DFT results

## α-quartz silica, Se dopant on an O site, charge -1, spin 1/2, about C1 symmetry, nucleus: O with 2 Si at 1.60 to 1.61 Å, 3.47 Å from the atom with the most spin
PBEsol on HSE06 geometries results
remark: this charge is never the stable one
¹⁷O A_iso: -15.7 MHz
¹⁷O axial hyperfine parameter b with A∥ = a + 2b: -0.68 MHz
¹⁷O quadrupole coupling constant: -5.10 MHz
∫(ρ↑ − ρ↓) dV over the atom's Voronoi cell: 0.023 electrons

## monoclinic zirconium dioxide in P21/c, zirconium–oxygen divacancy, charge -3, spin 1/2, on the O site with 3 Zr at a mean 2.09 Å, about C1 symmetry, nucleus: O with 4 Zr at 2.11 to 2.30 Å, 2.11 Å from the atom with the most spin
HSE06 results
¹⁷O A_iso: -3.48 MHz
¹⁷O axial hyperfine parameter b with A∥ = a + 2b: -1.86 MHz
¹⁷O quadrupole coupling constant: -0.86 MHz
asymmetry parameter of the electric-field-gradient (EFG) tensor: 0.71
∫(ρ↑ − ρ↓) dV over the atom's Voronoi cell: 0.013 electrons
Np↑ − Np↓ in the atom's PAW sphere: 0.005 electrons

## m-hafnia, Ru dopant on a Hf site, charge 0, spin 1, about C1 symmetry, nucleus: O with 1 Ru at 2.11 Å and 3 Hf at 2.15 to 2.27 Å, 2.11 Å from the atom with the most spin
r2SCAN on HSE06 geometries results
remark: in a test radical the isotropic part was over 25% off the all-electron value
¹⁷O A_iso: -8.61 MHz
¹⁷O axial hyperfine parameter b with A∥ = a + 2b: 2.54 MHz

## alpha-Al2O3 in R-3c, vacancy of O, charge -1, spin 1/2, about C1 symmetry, nucleus: O with 4 Al at 1.81 to 2.02 Å, 4.29 Å from the atom with the most spin
PBEsol on HSE06 geometries results
remark: this charge is never the stable one
¹⁷O A_iso: -81.3 MHz
¹⁷O axial hyperfine parameter b with A∥ = a + 2b: -6.42 MHz
¹⁷O quadrupole coupling constant: 2.29 MHz
∫(ρ↑ − ρ↓) dV over the atom's Voronoi cell: 0.058 electrons

## rutile GeO2 in P42/mnm, N on O's site next to a vacancy of O, charge +2, spin 1/2, about C2v symmetry, nucleus: O with 3 Ge at 1.88 to 1.90 Å, 3.21 Å from the atom with the most spin, mean of 2 alike
HSE06 results
¹⁷O A_iso: 0.53 MHz
¹⁷O axial hyperfine parameter b with A∥ = a + 2b: -0.61 MHz
¹⁷O quadrupole coupling constant: 7.95 MHz
asymmetry parameter of the electric-field-gradient (EFG) tensor: 0.13
∫(ρ↑ − ρ↓) dV over the atom's Voronoi cell: 0.002 electrons
Np↑ − Np↓ in the atom's PAW sphere: 0.001 electrons

## B1 magnesium oxide, missing Mg atom, charge +1, spin 3/2, about C2v symmetry, nucleus: O with 5 Mg at 2.12 to 2.23 Å, with the most spin, mean of 2 alike
DD-PBE0 on HSE06 geometries results
remark: HSE06, which gave the structure, may spread the hole too far
¹⁷O A_iso: -17.3 MHz
¹⁷O axial hyperfine parameter b with A∥ = a + 2b: -41.0 MHz
¹⁷O quadrupole coupling constant: -15.7 MHz
∫(ρ↑ − ρ↓) dV over the atom's Voronoi cell: 0.838 electrons

## monoclinic HZO in Pc, Ti dopant on a Hf site, polar orthorhombic phase, Hf and Zr in alternate (001) planes, charge +2, spin 1, about C1 symmetry, nucleus: O with 2 Zr at 2.02 to 2.26 Å and 1 Hf at 2.12 Å, 2.68 Å from the atom with the most spin
DD-PBE0 on HSE06 geometries results
remark: a lower, rearranged state exists
¹⁷O A_iso: -4.05 MHz
¹⁷O axial hyperfine parameter b with A∥ = a + 2b: -4.64 MHz
¹⁷O quadrupole coupling constant: 1.82 MHz
∫(ρ↑ − ρ↓) dV over the atom's Voronoi cell: 0.059 electrons

## monoclinic IGZO in P2/m, zinc divacancy, Ga and Zn ordered in rows, charge -1, spin 1/2, about C1 symmetry, nucleus: O with 1 O at 1.31 Å and 1 Ga at 2.00 Å, 1.31 Å from the atom with the most spin
PBEsol on HSE06 geometries results
¹⁷O A_iso: -18.7 MHz
¹⁷O axial hyperfine parameter b with A∥ = a + 2b: -75.8 MHz
¹⁷O quadrupole coupling constant: -13.1 MHz
∫(ρ↑ − ρ↓) dV over the atom's Voronoi cell: 0.453 electrons

## wurtzite zinc oxide in P63mc, Au dopant on a Zn site, charge 0, spin 1/2, about Cs symmetry, nucleus: O with 3 Zn at 1.94 to 2.02 Å and 1 Au at 2.04 Å, 2.04 Å from the atom with the most spin, mean of 2 alike
PBEsol on HSE06 geometries results
¹⁷O A_iso: -5.30 MHz
¹⁷O axial hyperfine parameter b with A∥ = a + 2b: -13.4 MHz
¹⁷O quadrupole coupling constant: -3.45 MHz
∫(ρ↑ − ρ↓) dV over the atom's Voronoi cell: 0.083 electrons